Relaxed structures from a DFT study of the aqueous oxidation of the Si-Si bond of SiH-Si across the dimer of a nine-atom cage cut from Si(100) and capped with H (a cluster model of silicon) by H2O2; 3 further explicit waters

They can include metastable forms and fragments. Learned potentials proposed many of the starting structures.

An intermediate (22 H, 5 O and 9 Si atoms, singlet), relaxed in B3LYP-D4 in a continuum of water:
36
pbc="F F F"
Si -1.956 -3.507 -1.005
Si -0.147 -2.234 -1.799
Si 1.432 -2.03 -0.075
Si 0.247 -0.769 1.519
Si -1.217 -2.309 2.524
Si -2.894 -2.496 0.897
Si -3.192 -0.195 0.535
Si -0.97 0.766 0.125
Si -0.877 -0.017 -2.095
O 1.118 2.514 -1.022
O 0.922 1.469 0.003
O 3.01 1.451 -2.333
O 1.867 4.512 0.275
O 2.204 2.641 2.158
H -1.51 -4.896 -0.695
H -2.985 -3.614 -2.08
H 0.409 -2.852 -3.039
H 2.637 -1.301 -0.568
H 1.889 -3.354 0.436
H 1.169 -0.155 2.517
H -0.514 -3.58 2.858
H -1.794 -1.774 3.791
H -4.072 -3.284 1.366
H -3.833 0.315 1.794
H -4.216 0.042 -0.534
H -1.384 2.166 0.434
H 0.072 0.697 -2.995
H -2.208 -0.001 -2.767
H 1.422 3.393 -0.506
H 1.642 2.627 2.947
H 2.023 4.041 1.137
H 1.913 2.144 -1.576
H 1.142 5.137 0.438
H 3.052 0.526 -2.035
H 3.88 1.825 -2.116
H 1.719 2.102 1.485
